According to rSCAN, B2AsSb in R3m has a calculated bandgap energy of 0.87 eV.
At the DFT-PBE level, rock-salt LiBr in Fm-3m shows a calculated bandgap energy of 4.90 eV. When LiBr (Fm-3m) is measured, the band gap is 7.6 eV (rock salt, mostly low-temperature values).
According to DFT-PBE, YGa2 in P6/mmm (at 2 GPa) has a calculated bandgap energy of 0.00 eV. When YGa2 (C32, P6/mmm) at ambient pressure is measured, the band gap is 0 eV (a metal, no gap).
According to PBE0@PBE, zincblende InP in F-43m (-0.5% biaxial strain parallel to (001)) has a calculated bandgap energy of 1.99 eV. As measured, unstrained InP (F-43m) has a band gap of 1.3 eV (300 K).
At the DFT-PBEsol level, zincblende AlN shows a calculated bandgap energy of 3.19 eV. Measurements on it find a band gap of 5.34 eV (zincblende).
At the HSE06@PBE level, rock-salt NaCl in Fm-3m shows a calculated bandgap energy of 6.49 eV. In the lab, it shows a band gap of 8.5 eV (rock-salt, approximate).
According to PBE0@PBE, Cs2AgYCl6 in Fm-3m (lattice fixed to that of Cs2AgSbCl6) has a calculated bandgap energy of 6.23 eV.
According to DFT-PBE, NbN in P-62m has a calculated bandgap energy of 0.00 eV. When NbN (δ, cubic, Fm-3m) is measured, the band gap is 0 eV (a metal, no gap).
At the vdW-DF-cx level, HfZrC in R3m shows a calculated bandgap energy of 0.00 eV.
According to DFT (LDA), NaCl-type AgCl (input structure in space group P21/m) has a calculated bandgap energy of 0.61 eV. In experiments on AgCl (Fm-3m), the band gap is 3.2 eV (298 K).
According to PBE0, KLaO2 in R-3m has a calculated bandgap energy of 5.95 eV.
According to HSE06@PBE, CaB2SnO6 in R-3 has a calculated bandgap energy of 5.80 eV.